Calculations on In$_{2}$Pt$_{3}$Sr [#191] with PET-MAD-S 1.6 (machine-learned potential) yield a VRH shear modulus G of 52.31 GPa, an E$_{VRH}$ of 135.7 GPa, an elastic stiffness coefficient c$_{11}$ of 161.2 GPa, an elastic stiffness coefficient c$_{12}$ of 62.35 GPa, an elastic stiffness coefficient c$_{13}$ of 85.48 GPa and an elastic stiffness coefficient c$_{33}$ of 241.4 GPa. Calculations on ZnPb$_{2}$SnSeTe$_{3}$ [#6] with PBEsol yield a VRH shear modulus G of 17.69 GPa, an E$_{VRH}$ of 44.92 GPa, a max. Γ phonon freq. (computed cell) of 154.0 cm^-1, a mixing enthalpy with respect to Amm2 Pb$_{3}$ZnSeTe$_{3}$ and Amm2 Sn$_{3}$ZnSeTe$_{3}$ of -0.801 meV atom⁻¹, an isotropic Poisson ratio (VRH) of 0.270 and an aggregate compressional wave velocity V$_{P}$ of 2.787 km s⁻¹.